DFT results

Compound & System & Functional & Remark & Core-level C 1s binding energy (from the vacuum level of the adsorbate-free surface, calibrated to one measured line) [eV] \\
\hline
α-cristobalite SiO2(101) with 4.9 single silanols per nm² & C atom (in C13H17HfO4; bonded to H, O and 2 C) of the adsorbed product of the step O-Hf(MeCp)2(OMe)* + O3 → O-Hf(MeCp)(OMe)(MeCpO3)* (earlier: Hf(MeCp)2Me(OMe) binds at O-H and loses Me as CH4), coverage 0.61 per nm² & HSE06 ΔSCF on r2SCAN+rVV10 geometries & its lab check passed, but had no case like this; the product may have lower forms & 291.92 \\